Simulation summary

## HfTa2Nb2N5 [Amm2, #38]
DFT-LDA results
remark: doubtful: it includes the strain energy of another functional's geometry
energy relative to the I4mm order with 40% unlike pairs: 7.639 meV/atom